Computed values

Task: estimate the PET-OMat-S (machine-learned potential) result for Mg3Zn3S2Te3Se (space group Cm) (+2% uniaxial strain along [010]).
Answer: volume 27.3 Å3/atom